Computed values

## rhombohedral ZrTaC$_2$(11$\bar{2}$0) surface in R$\bar{3}$m, #166, 9.6 Å film
GGA-PBE results
density of states N(E) averaged over approximately E$_F$ ± 0.2 eV: 0.380 states/eV per atom

## TiCrC2 in R-3m, (11-20) surface, 5.9 Å film
GGA-PBE results
remark: doubtful: it includes the strain energy of another functional's geometry
γ$_{surf}$: 2.84 J/m²

## B2 RuAl(110) surface in Pm$\bar{3}$m, #221, 6.4 Å film
GGA-PBEsol results
electron work function: 4.80 eV

## cotunnite (PbCl$_2$), (010)-oriented surface, 4.5 Å film
PET-OMAD-S (machine-learned potential) results
γ$_{surf}$: 0.08 J/m²

## W3Mo2 in Fmmm, (010) surface, 6.7 Å film
PW91 results
electron work function: 4.85 eV

## orthorhombic ordered W$_{0.75}$Mo$_{0.25}$Se$_2$ in Pmm2, #25, neutral W vacancy (VW) (site 1 of 3), 24-atom cell, from the pure elements
PET-OMat-S (machine-learned potential) results
remark: doubtful: it includes the strain energy of another functional's geometry
ΔE$_f$: 4.11 eV

## HfTiO4 in P-421m, (001) surface, 18.5 Å film
GGA-PBEsol results
IP: 5.11 eV

## monoclinic Fe$_3$Ni$_2$(100) surface in C2/m, #12, 5.8 Å film
GGA-PBEsol results
remark: doubtful: it includes the strain energy of another functional's geometry
γ$_{surf}$: 2.81 J/m²